DFT results

HSE06 on r2SCAN geometries predicts that an In atom (neighbours O at 2.11, 2.13, 2.19, 2.24 and 2.32 Å; nearest metal Zn at 3.11 Å; 4.28 Å from the defect) at an O vacancy (charge +1; the missing O was bonded to 1 In, 1 Ga and 1 Zn; nearest metals Ga at 1.7 Å, Zn at 2.1 Å, In at 2.4 Å, Zn at 3.0 Å and Ga at 3.5 Å) in InGaZnO4 in the amorphous phase (remark: not checked against measurements; a learned potential made the glass; this method's Ga and In couplings were 30 to 70% too small in two measured radicals; the isotropic part lacks core polarization; this form is never the stable one in HSE06) has an A_iso(¹¹⁵In) of 69.5 MHz, a ¹¹⁵In HFCC (smallest-magnitude principal component) of 68.3 MHz, a ¹¹⁵In hyperfine coupling tensor principal component (intermediate in magnitude) of 68.8 MHz and a strongest principal hyperfine coupling to the indium-115 nucleus of 71.4 MHz.